DFT results

With r²SCAN+rVV10, we obtain for a gain peak (mostly the antisymmetric N-H stretch of NH2 bonded to Si) in the infrared difference spectrum (after less before, reacting groups only, field normal to the surface, 20 cm-1 line width) of the step N-H* + HfCl4 → N-HfCl3* + HCl on Si(100)-(2×1) with 0.5 ML NH2 and 0.5 ML H (one of each on every dimer, NH2 all on one side of the row) (1.2 nm² surface cell) (remark: the product may have lower forms) a harmonic normal-mode frequency of 3584 cm⁻¹. With RPBE//r²SCAN+rVV10, we obtain for the reaction C6H6N* + NH3 → aniline + NH2* at a full inhibitor layer of aniline (bound by aniline → C6H6N* + ½ H2; 2.0 per nm²) on clean W(110) surface (surface cell area 1.48 nm²) (remark: r2SCAN+rVV10 missed its lab check on layers' densities and losses; a higher saddle may lie on the way; the reference surface relaxed to a lower form) a surface reaction barrier starting from the adsorbed state of 0.82 eV and a transition-state energy referenced to the reactants at infinite separation of 0.74 eV. With RPBE, we obtain for the C2/m CuAl(010) / 7.4 Cl atoms per nm² / C2/m CuAl(010) junction (listed from the bottom up, close-packed rows parallel) (remark: the same calculation in r2SCAN missed its lab check; an idealized interface; the parted faces rebuild; a small or negative work is unsure; a lower structure may exist) a separation energy per unit area at the weakest plane of -0.07 J m-2. With DFT (r2SCAN), we obtain for an N dangling bond (backed by two Si) near the interface of Si3N4 on Si(001) (0.1 Å into the Si from interface 2, total charge 0, reaction: N• + H2 → N-H + H) (remark: one path at one site in one model; the released atom ends up bonded, not free; not checked against measurements) an energy barrier from the initial state to the transition state of 0.03 eV. Calculations on CH3CHCH2 adspecies on the Si termination of Mo3Si(110) with rev-vdW-DF2 (remark: this method missed its lab check on binding energies) yield a harmonic Gibbs free energy of adsorption at 10 Pa and 200 °C of 0.56 eV, a harmonic Gibbs free energy of adsorption at 10 Pa and 300 °C of 0.83 eV and a harmonic Gibbs free energy of adsorption at 10 Pa and 400 °C of 1.09 eV. With r²SCAN+rVV10//rev-vdW-DF2, we obtain for the cyclo[C(CC)CHCH(O)CHCHCH] surface species on molybdenum (111) (remark: the same calculation in rev-vdW-DF2 missed its lab check) a formation energy relative to CH4(g), H2O(g) and H2(g) of 7.46 eV. With DFT (r2SCAN), we obtain for C (Fd-3m) ((111) biaxial tension, equal in-plane strains, zero out-of-plane normal stress) (remark: not checked against measurements) a theoretical biaxial strength at the first true-stress peak of 98.4 GPa, a biaxial engineering strain ε_peak corresponding to the peak stress of 20 % and a ratio of theoretical strength to biaxial modulus (σth/M) of 0.076. With a collision-limit estimate on r²SCAN-D4//PBE0-D3(BJ), we obtain for the gas-phase reaction W(OEt)6 → W(OEt)5 + OEt (remark: not checked against measurements) a log10 of the upper limit to the high-pressure-limit rate constant (s⁻¹) at 200 °C of -14.8, a log10 of the upper limit to the high-pressure-limit rate constant (s⁻¹) at 300 °C of -8.5 and a log10 of the upper limit to the high-pressure-limit rate constant (s⁻¹) at 400 °C of -4.1. Calculations on the reaction Cu(hfac)2(g) + 4 [AlH(CH3)2]2(g) → CuAl2(s) + 2 Al(hfac)(CH3)2(g) + 4 Al(CH3)3(g) + 4 H2(g) (hfac: hexafluoroacetylacetonate) with ωB97M-V with measured sublimation enthalpies and rev-vdW-DF2's formation energy of the solid (remark: this method missed its lab check) yield a reaction enthalpy at 298 K of -2.82 eV. Calculations on NiP3 (Im-3) (relaxed using the r2SCAN functional) with r²SCAN + Boltzmann transport with a constant mean free path (remark: not checked against measurements) yield a three-axis average of the transverse orbital MR at a field-mean free path product of 100 T nm of 3.3 %, a three-axis average of the transverse orbital MR at a field-mean free path product of 1000 T nm of 75 %, a longitudinal orbital MR (three-axis average, field × mean free path = 100 T nm) of 1.4 % and a longitudinal orbital MR (three-axis average, field × mean free path = 1000 T nm) of 25 %. Calculations on a Zn atom (neighbours O at 1.98, 2.00, 2.02 and 2.02 Å; nearest metal Zn at 2.78 Å; 5.06 Å from the defect) at an O vacancy (charge +1; the missing O was bonded to 1 In, 1 Ga and 1 Zn; nearest metals In at 1.8 Å, Zn at 2.0 Å, Ga at 2.8 Å, In at 3.6 Å and Zn at 4.0 Å) in low-density amorphous InGaZnO4 (4.75 g/cm³) with LAK on r²SCAN geometries (remark: a learned potential made the glass; this form is never the stable one in HSE06) yield a local s spin magnetization inside the PAW sphere of 0.001 electrons, a p component of the local spin magnetization in the PAW sphere of 0.002 electrons and an on-site d spin population (PAW sphere) of 0.004 electrons. Calculations on the reaction TiHBr3* + H* → TiBr3* + H2* on Al-terminated γ-TiAl(110) with rev-vdW-DF2 (remark: the saddle is only one stage's, and another may be higher; a lower path, on which other bonds change too, may exist; DFT didn't follow the whole path) yield a transition-state Ti–H bond length for the bond being broken of 1.81 Å, a TS distance of the nascent H–H bond of 1.27 Å, a magnitude of the imaginary frequency at the transition state in the rigid-slab approximation of 655 cm⁻¹, a q_Bader(ads) at the TS of -1.59 e and a ΔZPE‡ (forward) of -0.06 eV. With HSE06 (relaxed in HSE06), we obtain for interstitial O2 in a-InGaZnO with In:Ga:Zn = 2:1:3 (void-edge site that at charge 0 holds triplet O2 bound end-on to Zn, O–Zn = 2.15 Å, distal O not bonded to a metal, Fermi energy at the conduction band bottom, O2 gas as reference) (remark: a learned potential made the glass; not checked against measurements, and a related check on crystals missed; without dispersion; one site in one model) a charged-state formation energy (q = 0) of 1.49 eV, a charged-state formation energy (q = -1) of 0.77 eV and a charged-state formation energy (q = -2) of 0.74 eV. Calculations on a Ga atom (with a share of the trapped electrons; neighbours O at 1.88, 1.92 and 1.99 Å; nearest metal Zn at 2.55 Å; 1.58 Å from the defect) at an O vacancy holding one H (charge -1; as H on metal; the missing O was bonded to 1 Ga and 2 Zn; nearest metals Zn at 1.6 Å, Ga at 1.6 Å, Zn at 2.2 Å, Zn at 2.6 Å and In at 3.3 Å) in amorphous 2:1:1 indium-gallium-zinc oxide with DFT (r2SCAN) (remark: such values missed their lab check; a learned potential made the glass; the structure isn't a minimum in HSE06; it may ionize in a larger cell; metals trap two of the electrons, and in HSE06 such forms are almost never as stable as charge +1) yield a nuclear quadrupole coupling constant C_Q of ⁷¹Ga of -19.1 MHz and a quadrupole asymmetry parameter η of 0.83. With transition-state theory on r²SCAN+rVV10, we obtain for the reaction O-H* + Ru(acac)3 → O-Ru(acac)2* + Hacac (Ru(acac)3 = tris(acetylacetonato)ruthenium) at a full inhibitor layer of bis(dimethylamino)dimethylsilane (bound by SiMe2(NMe2)2 + H* → SiC4H12N* + C2H7N; 0.7 per nm²) on methylated a-SiO2 (SiOCH model) with 2.8 Si-CH3 and 1.4 OH per nm² (at a gas pressure of 10 Pa, in a 1.45 nm² simulation cell) (remark: not checked against measurements; crowded by its periodic images; one patch of a glass that a learned potential made; the slab may have a lower form; with estimated vibrations) an Arrhenius activation energy of the reaction from the adsorbed state at 250 °C of 2.50 eV, a log10 of the pre-exponential factor for the reaction from the adsorbed state in s⁻¹ at 250 °C of 10.5 and a log10 of the rate constant from the adsorbed state in s⁻¹ at 250 °C of -13.6. Calculations on N(CH3)2(ads) on tetragonal WSi2(112), Si termination (supercell area of 1.24 nm²) with r²SCAN+rVV10//rev-vdW-DF2 (remark: not checked against measurements; the surface itself rearranges; a forced packing, past saturation) yield a coverage-dependent average formation energy per adsorbate, θ = 7.2 nm⁻², relative to CH4, NH3 and H2 in the gas phase of 2.05 eV.